compound & method & remark & work of separation W$_{sep}$ [J/m2] \\
\hline
P63/mmc Hf(10-10) on P-3m1 La2O2S(01-11) & r2SCAN+rVV10 & this method failed a lab check: work of separation & 1.60 \\